r2SCAN with semicore states gives an O atom (bonded to 2 In and 2 Zn at 1.96 to 2.22 Å) in a-In–Ga–Zn–O with cation ratio In:Ga:Zn = 1:2:1 (undefected host, quenched structure no. 7) (remark: such values missed their lab check; a learned potential made the glass) a quadrupole coupling C_Q of ¹⁷O of -1.88 MHz.
r2SCAN on HSE06 geometries predicts that a complex of N at an interstitial site and Sn on the Hf site (N$_\text{i}$–Sn$_\text{Hf}$) in monoclinic hafnium dioxide (charge 0, spin 1/2, about C1 symmetry, nucleus: Sn with 5 O at 2.02 to 2.14 Å and 1 N at 2.09 Å, part of the defect, 2.09 Å from the atom with the most spin) has a net spin on the atom (in its Voronoi cell) of -0.003 electrons.
PBEsol ΔSCF on r2SCAN+rVV10 geometries predicts that a C atom (in C2HF3O2; bonded to 3 F and C) of reacted CF3COOH (turned into C3H4F3O2 (with CH3 from the slab, on Si)) on a-SiO$_2$ with 2.1 OSiMe3/nm² and 2.1 OH/nm² (areal coverage of 0.69 per square nanometer) (remark: not checked against measurements; one small patch, and a learned potential made the glass; the surface is metastable, as it has a lower form; other products may be lower) has a core-level C 1s binding-energy shift (relative to C bonded to 3 F and C in gaseous CF3COOH) of -2.10 eV.
r2SCAN meta-GGA predicts that ZrO2 in P21/c (baddeleyite structure, axes a < b < c, β = 99°, in shear on (011) along [100], other stresses relaxed) has a lowest phonon frequency (of the zone-centre optical modes, negative if imaginary, at 14% shear strain) of 3.84 THz.
RPBE gives Zn diffusion along the coincidence interface of Cu(111) with Ti(0001) (matched at 4:3 surface cells, rotated by 30°, Ti strained by -0.6% and -0.6%) (remark: the same calculation in r2SCAN missed its lab check; an idealized interface) a migration barrier of the pair of substitutional Zn and a vacancy on Cu sites (along [-101]) of 0.60 eV and a migration barrier of the pair of substitutional Zn and a vacancy on Cu sites (along [1-21]) of 0.60 eV.
rev-vdW-DF2//r2SCAN+rVV10 predicts that a neutral Sb atom on N's site in H-covered GaN(000$\bar{1}$) surface (θ(H) = 3/4, in-plane cell area 1.05 nm²) (remark: r2SCAN+rVV10 missed its lab check; includes a rearrangement of the surface) has a segregation energy from the fifth atomic layer to the top atomic layer (a covered site) (negative if favourable) of -2.67 eV, a segregation energy from the fifth atomic layer to the top atomic layer (a threefold site) (negative if favourable) of -4.57 eV and a segregation energy from the fifth atomic layer to the third atomic layer (negative if favourable) of -0.72 eV.
G0W0@ωB97X-D3(BJ)//ωB97X-D3(BJ) gives gaseous SnF4(OH2) (name: aquatetrafluorotin) a binding energy of occupied level 1 (counted from the highest, with levels of like energy grouped) of 14.7 eV.
harmonic transition-state theory on optB88-vdW//rev-vdW-DF2 predicts that the reaction Hf(N(CH3)2)3(NH)* → Hf(HN(CH3)2)(N(CH3)2)2N* on Hf/N-terminated HfN(100) (remark: the same calculation in rev-vdW-DF2 missed its lab check on barriers) has a log10 of the forward rate constant in s⁻¹ (200 °C) of -6.5, a log10 of the forward rate constant in s⁻¹ (300 °C) of -3.3, a log10 of the forward rate constant in s⁻¹ (400 °C) of -1.1 and a log10 of the backward rate constant in s⁻¹ (300 °C) of 5.2.
RPBE on rescaled rev-vdW-DF2 geometries gives H in place of one Pd atom 3.9 Å below the Pd(100) surface (H sits at the side of the vacancy, whose formation is included) (remark: the same calculation in rev-vdW-DF2 missed its lab check on pure metals) a substitution energy (H taken from gaseous ½ H2, Pd returned to solid Pd) of 0.87 eV.
harmonic transition-state theory on RPBE//rev-vdW-DF2 predicts that NbCl$_5$* → NbCl$_4$* + Cl* on Si-terminated NbSi$_2$(10$\bar{1}$2) with 7.8 Cl nm⁻² preadsorbed (slab area 1.53 × 10⁻¹⁴ cm² per cell) (remark: the layer has a lower arrangement that the search missed; the saddle has no imaginary mode on a rigid slab; the surface itself rearranges; the layer rearranges into a higher form than its reference, and a lower one may exist; may be too fast, as any rise to the separated fragments isn't counted) has a log10 of the reaction probability per collision from the gas (300 °C, if the layer doesn't block it) of -53.0.
HSE06 at r2SCAN's lattice predicts that a complex of O at an interstitial site and P on the Si site (O$_\text{i}$–P$_\text{Si}$) in β-trisilicon tetranitride (charge 0, Cs symmetry, local vibrational mode: the 2nd highest of 3, mostly of atoms other than the defect's P and O, in a phonon gap) (remark: its lab check passed, but had no case like this) has a harmonic wavenumber of 839 cm-1.
r2SCAN-D4/SMD//B3LYP-D4 gives the aqueous cleavage of the Si-O bond of Si(CH3)(OH)2-OSi(OH)3 (a cluster model of a low-k organosilicate) by F⁻ with NH4⁺ (3 further explicit waters, etchant at 1 mol/L, its parts already together, associative path) (remark: this method missed its lab check; the change with temperature is unreliable) a log10 of the Eyring rate per bond in s⁻¹ (80 °C, 1 mol/L of preassociated etchant) of 3.5.